First-principles data

HSE06 gives Cs2S4Sn2Sr(100) (C2/m) (7.9-Å-thick slab) a computed bandgap of 2.36 eV.
HSE06 gives Sc5Se4Si(100) (I4/m) (4.3-Å-thick slab) a computed bandgap of 0.00 eV.
v2-sregTM predicts that C4LiN4Na3 (Pm) has a computed bandgap of 5.78 eV.
LAK predicts that AgCl3Na2(100) (I4/mmm) (7.8-Å-thick slab) has a computed bandgap of 3.05 eV.
HSEsol predicts that Au3LaSr(001) (Cmcm) (6.9-Å-thick slab) has a computed bandgap of 0.00 eV.
HSE06 gives Al5Co4Cu (P4/mmm) a computed bandgap of 0.00 eV.
HSE06 gives Au3Pd4 (Immm) a computed bandgap of 0.00 eV.
HSE06 gives AuGaMg6(100) (I4/mmm) (7.4-Å-thick slab) a computed bandgap of 0.00 eV.